formula	symmetry	case	method	electron affinity χ [eV]
tetragonal Cu$_{2}$BeSiSe$_{4}$ (1 0 1) surface	I-42m	top layer a half-occupied layer of Be, then Se, from the bulk band edges	DFT-HSE06	4.12
orthorhombic In$_{5}$As$_{3}$S$_{3}$ (0 1 0) surface	Pmm2	top layer InAs, then InAs and InS, from the bulk band edges	DFT-HSE06	4.09
trigonal TiBr$_{2}$ (10-13) surface	P-3m1	top layer Br, then Br, Ti and Br, from the bulk band edges	r2SCAN+U+rVV10	3.57
orthorhombic CuGa$_{2}$O(SeO$_{3}$)$_{3}$ (0 1 0) surface	Pmna	top layer a half-occupied layer of O, then Se, Ga, 2 O, a half-occupied layer of O and O, from the bulk band edges	DFT-r2SCAN	5.07
trigonal Ba$_{3}$Hf$_{2}$TiO$_{9}$ (10-10) surface	P-3m1	top layer a half-occupied layer of O, then BaHfO, 2 O and BaHfO, from the bulk band edges	DFT-r2SCAN	3.34
orthorhombic Ga$_{3}$Al$_{2}$P$_{3}$S$_{3}$ (0 1 0) surface	Pmm2	top layer GaP, then GaP and GaP, from the bulk band edges	DFT-HSE06	3.17
delafossite AgAlO$_{2}$ (01-12) surface	R-3m	top layer O, then AgAl, from the bulk band edges	DFT-r2SCAN	3.76
monoclinic InNbO$_{4}$ (0 0 1) surface	P2/c	top layer O, then O and InNb, from the bulk band edges	DFT-HSE06	3.30
orthorhombic YAlO$_{3}$ (0 1 0) surface	Cmcm	top layer 2 Al, then 2 O, from the bulk band edges	DFT-r2SCAN	2.12
monoclinic C$_{7}$H$_{12}$AgNO$_{3}$S (1 0 0) surface	C2	top layer H, then C, a half-occupied layer of H, Ag, S and H, from the bulk band edges	r2SCAN+rVV10	1.17
triclinic MgV$_{4}$O$_{10}$·4H$_{2}$O (1 0 0) surface	P-1	top layer O, then H, from the bulk band edges	DFT-HSE06	4.40
Ti2Pt2GaBi	I-42d	(112) surface, ending in GaBi over Pt, from the bulk band edges	DFT-HSE06	3.84